Simulation summary

Task: estimate the DFT-r2SCAN result for AuSrSi3 (I4mm).
Answer: imaginary part of the interband dielectric function at 0.5 eV 28, imaginary part of the interband dielectric function at 0.75 eV 15, imaginary part of the interband dielectric function at 1 eV 14, imaginary part of the interband dielectric function at 1.25 eV 16, imaginary part of the interband dielectric function at 1.5 eV 17 and imaginary part of the interband dielectric function at 2 eV 23

Task: estimate the r2SCAN+rVV10 result for Dy(NO3)3 (P21/c) (remark: 4f levels left out).
Answer: distance to the convex hull 0.0 meV per atom and mass per unit volume 3.68 g cm⁻³

Task: estimate the r2SCAN+rVV10 result for ZrCuRbTe2S (Cmcm).
Answer: theoretical band-gap energy 0.00 eV

Q: What does r2SCAN+rVV10 shifted to the HSE06 gap give for AuPd2AgF8 (P-1)?
A: The n (λ = 589 nm, E at 37° to b) is 1.60, the refractive index for 589 nm light polarised at an angle of 51° to the a-axis is 1.98 and the refractive index n for 589 nm light polarised at 41° to the c axis is 1.65.

Q: What does DFT-r2SCAN give for WGaBiO6 (P-31c)?
A: The stiffness coefficient c11 is 283 GPa, the stiffness coefficient c12 is 134 GPa, the stiffness coefficient c13 is 101 GPa, the stiffness coefficient c33 is 174 GPa, the stiffness coefficient c44 is 69.9 GPa and the stiffness coefficient c15 is 26.2 GPa.

Q: What does r2SCAN+U give for CuNa2Cl4 (C2/m)?
A: The average spin moment per Cu atom including induced moments is 1 Bohr magnetons.

Task: estimate the r2SCAN+rVV10 result for RaCsPSe4 (P21/m).
Answer: main component Vzz of the EFG tensor at P 1.45 ×10²¹ V/m² and P-site field-gradient asymmetry parameter 0.11

Task: estimate the DFT-r2SCAN result for Y12Ni5In (Immm).
Answer: imaginary part of the interband dielectric function at 0.5 eV 58, imaginary part of the interband dielectric function at 0.75 eV 42, imaginary part of the interband dielectric function at 1 eV 38, imaginary part of the interband dielectric function at 1.25 eV 30, imaginary part of the interband dielectric function at 1.5 eV 26 and imaginary part of the interband dielectric function at 2 eV 17

Q: What does DFT-r2SCAN give for Sn2MgY2 (Immm)?
A: The Mg–Sn nearest-neighbor distance is 2.87 Å and the Y–Sn nearest-neighbor distance is 3.23 Å.

Task: estimate the r2SCAN+U result for FeRb2GeF6 (Immm).
Answer: distance to the convex hull 146 meV per atom and mass per unit volume 4.32 g cm⁻³

Q: What does DFT-r2SCAN give for SrZnIn6 (P4/mmm)?
A: The perceptual lightness L* is 85, the redness (a*) is 3, the color parameter b* is -2 and the C*ab is 4.

Q: What does DFT-r2SCAN give for ZnRh2Ba (Pmmn)?
A: The μ_0M_s is 0.040 T and the Fermi-level spin polarization is -65 %.

Task: estimate the r2SCAN+rVV10 result for MnTaS4 (P2/m).
Answer: density of states at the Fermi level with spin-orbit coupling 0.29 per eV per atom and atomization energy per atom with SOC 4.91 eV atom⁻¹

Task: estimate the DFT-r2SCAN result for Ta4ZnS8 (F-43m).
Answer: distance to the convex hull 16 meV per atom, atomisation energy per atom 5.56 eV atom⁻¹, mass per unit volume 6.96 g cm⁻³ and formation energy with SOC -1.175 eV atom⁻¹

Q: What does DFT-r2SCAN give for ZnCePN (R-3m)?
A: The bulk modulus divided by modulus of rigidity is 1.86, the longitudinal wave velocity is 5.46 km s⁻¹, the sound velocity vT (shear mode) is 3.06 km s⁻¹, the mean sound velocity vm is 3.40 km s⁻¹, the Debye temperature TD is 392 K and the theoretical minimum κL is 0.97 W/(m·K).

Q: What does r2SCAN+rVV10 give for C21H16N2O (Cc)?
A: The ΔHf is -0.07 eV atom⁻¹.